Computed values

| formula | system | functional | remark | transition level above valence band of amorphous InGaZnO4 (+2/0) [eV] |
|---|---|---|---|---|
| O vacancy near the amorphous SiO2/amorphous InGaZnO4 interface | 0.1 Å from interface 2 on the amorphous SiO2 side | HISS | one site in one model; a nearby site is lower; a lower state of another sort isn't counted; the same calculation in HSE06 missed its lab check | 2.63 |